Computed values

## diamond cubic Si, Fe substitutional, charge +1, spin 3/2, about Cs symmetry, nucleus: Si with 4 Si at 2.32 to 2.36 Å, 3.95 Å from the atom with the most spin, mean of 2 alike
r2SCAN on HSE06 geometries results
remark: not fully relaxed; another electronic state than HSE06's; may be spin-contaminated; sensitive to the k-mesh
net spin on the atom (in its Voronoi cell): 0.025 electrons